Formula  Space group  Case  Theory  Remark  Result
ordered Hf0.5Zr0.5O2  Pc, #7  pair made of Ta incorporated on the Hf sublattice and Y incorporated on the Zr sublattice (TaHf–YZr), polar orthorhombic phase, Hf and Zr in alternate (001) planes, charge +1, spin 1/2, about C1 symmetry, nucleus: Hf with 7 O at 2.05 to 2.21 Å, 2.16 Å from the atom with the most spin  r2SCAN on HSE06 geometries  a lower, rearranged state exists  site spin magnetisation (Voronoi-cell integration) -0.016 electrons
4H-silicon carbide  -  Pt incorporated on the Si sublattice (PtSi), 4H polytype, charge -1, spin 3/2, on the hexagonal site of Si, about C3v symmetry, nucleus: Si with 4 C at 1.87 to 1.89 Å, 6.19 Å from the atom with the most spin, mean of 3 alike  PBEsol on HSE06 geometries  -  site spin magnetisation (Voronoi-cell integration) 0.005 electrons
bixbyite indium oxide  Ia-3, #206  pair made of Ga incorporated on the In sublattice and Mo incorporated on the In sublattice (GaIn–MoIn), charge +1, spin 1, on the In site with 6 O at a mean 2.18 Å and the In site with 6 O at a mean 2.19 Å, about C1 symmetry, nucleus: O with 1 Mo at 2.00 Å, 1 Ga at 2.24 Å and 2 In at 2.24 to 2.27 Å, 2.0 Å from the atom with the most spin  r2SCAN on HSE06 geometries  -  site spin magnetisation (Voronoi-cell integration) 0.040 electrons
hafnon (hafnium silicate)  -  pair made of antisite Si on the Hf sublattice and a H interstitial (Si_Hf–H_i), charge +2, spin 1/2, about C1 symmetry, nucleus: Hf with 8 O at 2.05 to 2.56 Å, 2.15 Å from the atom with the most spin  r2SCAN on HSE06 geometries  -  site spin magnetisation (Voronoi-cell integration) -0.011 electrons
c-silicon  -  pair made of substitutional Ga and a Mn interstitial (Ga_Si–Mn_i), charge +1, spin 5/2, about C3v symmetry, nucleus: Ga with 4 Si at 2.33 to 2.49 Å and 1 Mn at 2.47 Å, part of the defect, 2.47 Å from the atom with the most spin  HSE06  -  site spin magnetisation (Voronoi-cell integration) 0.052 electrons; l = 0 projected spin population in the atom's PAW sphere -0.005 electrons; local p-channel spin population (PAW-sphere projection) 0.030 electrons; d-orbital spin population in the atom's PAW sphere 0.010 electrons
zinc-blende gallium phosphide  -  Ge incorporated on the P sublattice (GeP), charge 0, spin 1/2, about C1 symmetry, nucleus: P with 4 Ga at 2.36 to 2.38 Å, 3.89 Å from the atom with the most spin  r2SCAN on HSE06 geometries  sensitive to the k-mesh  site spin magnetisation (Voronoi-cell integration) 0.051 electrons
alpha-alumina  -  pair made of Si incorporated on the Al sublattice and Si incorporated on the Al sublattice (SiAl–SiAl), charge +1, spin 1/2, about C1 symmetry, nucleus: Si with 3 O at 1.70 to 1.73 Å, part of the defect and with the most spin  DD-PBE0 on HSE06 geometries  this charge is never the stable one  site spin magnetisation (Voronoi-cell integration) 0.522 electrons
α-germanium  -  pair made of substitutional Al and substitutional S (AlGe–SGe), at the measured lattice, charge 0, spin 1/2, about C3v symmetry, nucleus: Ge with 3 Ge at 2.45 to 2.46 Å and 1 S at 2.51 Å, with the most spin, mean of 3 alike  PBEsol on HSE06 geometries  the cell is far too small for this state; sensitive to the k-mesh  site spin magnetisation (Voronoi-cell integration) 0.083 electrons
monoclinic HfO2  P21/c  Lu on Hf's site next to interstitial Cu, charge +1, spin 1/2, about C1 symmetry, nucleus: Lu with 7 O at 2.14 to 2.32 Å, part of the defect, 2.99 Å from the atom with the most spin  PBEsol on HSE06 geometries  -  site spin magnetisation (Voronoi-cell integration) -0.001 electrons
rutile tin dioxide  P4_2/mnm, #136  pair made of Ga incorporated on the Sn sublattice and In incorporated on the Sn sublattice (GaSn–InSn), charge -1, spin 1/2, about Cs symmetry, nucleus: Sn with 6 O at 2.04 to 2.07 Å, 4.78 Å from the atom with the most spin  r2SCAN on HSE06 geometries  -  site spin magnetisation (Voronoi-cell integration) -0.001 electrons
Si2N2O  Cmc21  Cr on Si's site, charge -2, spin 2, about C1 symmetry, nucleus: Si with 1 O at 1.65 Å and 3 N at 1.65 to 1.76 Å, 3.22 Å from the atom with the most spin  HSE06  -  site spin magnetisation (Voronoi-cell integration) 0.010 electrons; l = 0 projected spin population in the atom's PAW sphere 0.003 electrons; local p-channel spin population (PAW-sphere projection) 0.004 electrons; d-orbital spin population in the atom's PAW sphere 0.002 electrons
zinc-blende Si0.5Ge0.5  -  Ni incorporated on the Si sublattice (NiSi), an ordered alloy, charge +1, spin 1/2, about C3v symmetry, nucleus: Si with 4 Ge at 2.40 to 2.41 Å, 3.91 Å from the atom with the most spin, mean of 3 alike  HSE06  sensitive to the k-mesh  site spin magnetisation (Voronoi-cell integration) 0.020 electrons; l = 0 projected spin population in the atom's PAW sphere 0.001 electrons; local p-channel spin population (PAW-sphere projection) 0.004 electrons; d-orbital spin population in the atom's PAW sphere 0.002 electrons
α-quartz germanium dioxide  -  pair made of Al incorporated on the Ge sublattice and P incorporated on the Ge sublattice (AlGe–PGe), charge +1, spin 1/2, about C1 symmetry, nucleus: P with 4 O at 1.52 to 1.55 Å, part of the defect, 4.12 Å from the atom with the most spin  PBEsol on HSE06 geometries  HSE06, which gave the structure, may spread the hole too far  site spin magnetisation (Voronoi-cell integration) 0.000 electrons
alpha-gallium nitride  -  pair made of Ca incorporated on the Ga sublattice and Mn incorporated on the Ga sublattice (CaGa–MnGa), charge 0, spin 3/2, about Cs symmetry, nucleus: Ga with 4 N at 1.92 to 1.97 Å, 3.23 Å from the atom with the most spin, mean of 2 alike  PBEsol on HSE06 geometries  -  site spin magnetisation (Voronoi-cell integration) 0.016 electrons
hexagonal lanthanum oxide  -  pair made of Al incorporated on the La sublattice and Y incorporated on the La sublattice (AlLa–YLa), charge +1, spin 1/2, about C1 symmetry, nucleus: La with 7 O at 2.34 to 2.84 Å, 4.62 Å from the atom with the most spin  r2SCAN on HSE06 geometries  a lower, rearranged state exists  site spin magnetisation (Voronoi-cell integration) 0.004 electrons
carbon  Fd-3m, #227  substitutional Au (AuC), charge -2, spin 1/2, about Cs symmetry, nucleus: Au with 7 C at 1.91 to 2.53 Å, part of the defect, 1.92 Å from the atom with the most spin  r2SCAN on HSE06 geometries  -  site spin magnetisation (Voronoi-cell integration) 0.244 electrons